Computed values

PET-OMAD-S (machine-learned potential) run on rock-salt YAs (001) surface, 11.7-Å-thick slab finished: surface energy σ = 0.8 J/m^2
SevenNet-l3i5 (machine-learned potential) run on V2RhCoGe2 (space group Pmn21), (100) surface, 3.7 Å film finished: surface energy σ = 1.6 J/m^2
SevenNet-0 (machine-learned potential) run on Sc2Pb (space group P63/mmc), (10-10) surface, 17.8 Å film finished: surface energy σ = 1.0 J/m^2
PBEsol run on wurtzite GaN (10-10) surface, 8.3-Å-thick slab finished: surface energy σ = 1.8 J/m^2
PBEsol run on TiNiSi4 (11-20) surface (space group R-3m), 9.1-Å-thick slab finished: surface energy σ = 1.6 J/m^2
PET-OMAD-S (machine-learned potential) run on SnGeSSe (11-20) surface (space group R3m), 4.0-Å-thick slab finished: surface energy σ = 0.2 J/m^2
r2SCAN run on RuS2 (space group Pnnm), (001) surface, 14.4 Å film finished: surface energy σ = 1.6 J/m^2
PET-OMat-S (machine-learned potential) run on HfWTe8 (110) surface (space group P422), 18.7-Å-thick slab finished: surface energy σ = 0.1 J/m^2
PBE run on TaNbC2 (space group P-3m1), (10-10) surface, 13.5 Å film (remark: doubtful: it includes the strain energy of another functional's geometry) finished: surface energy σ = 2.0 J/m^2
LDA run on AlBN2 (11-20) surface (space group R3m), 7.2-Å-thick slab (remark: doubtful: it includes the strain energy of another functional's geometry) finished: surface energy σ = 1.9 J/m^2
MACE-MPA-0 (machine-learned potential) run on TiSnO4 (space group I-4m2), (100) surface, 7.7 Å film finished: surface energy σ = 0.6 J/m^2
r2SCAN run on Ir2Co3 (001) surface (space group Immm), 12.9-Å-thick slab (remark: doubtful: it includes the strain energy of another functional's geometry) finished: surface energy σ = 2.7 J/m^2